Calculations on ordered ZnS0.5Se0.5 (space group P3m1) with PBE yield a cell volume per atom of 22 Å3/atom.
With PET-OMat-S+D3(BJ) (machine-learned potential), we obtain for CdCs4AsP (space group R3m) a cell volume per atom of 46 Å3/atom.